Simulation summary

When Ti3TaCd2C2 (P3m1) (on the lattice of Ti3TaIn2C2) is calculated with GAM, the density of states within about 0.2 eV of the Fermi level is 0.628 states/eV per atom.